thallium nickelate in Pnma by DFT-r2SCAN → largest atomic moment 0.97 μB, magnetisation 0.22 T, size of the spin polarisation at Fermi level 100 %, lead of parallel spins over the best other order 15 meV per magnetic atom